DFT results

Calculations on interstitial H in the subsurface of Si-terminated ZrSi2(021) (axes c < a < b, the most weakly bound atom of an adsorbed layer of 9.8 H atoms/nm² (6 per cell), with the others left on the surface, most stable site up to 2.58 Å deep) with r2SCAN+rVV10 on rescaled rev-vdW-DF2 geometries (remark: the same calculation in rev-vdW-DF2 missed its lab check on pure metals) yield an energy relative to H on the surface of 0.97 eV.
Calculations on interstitial H in the subsurface of Al-terminated NiAl(100) (the most weakly bound atom of an adsorbed layer of 10.6 H atoms/nm² (7 per cell), with the others left on the surface, most stable site up to 2.15 Å deep) with RPBE on rescaled rev-vdW-DF2 geometries (remark: the same calculation in rev-vdW-DF2 missed its lab check on pure metals) yield an energy relative to H on the surface of 0.58 eV.
Calculations on subsurface hydrogen occupying an interstitial position in W(110) (the most weakly bound atom of an adsorbed layer of 10.5 H atoms/nm² (6 per cell), with the others left on the surface, most stable site 2.15 to 4.3 Å deep) with RPBE on rescaled rev-vdW-DF2 geometries (remark: the same calculation in rev-vdW-DF2 missed its lab check on pure metals) yield an energy relative to H on the surface of 1.58 eV.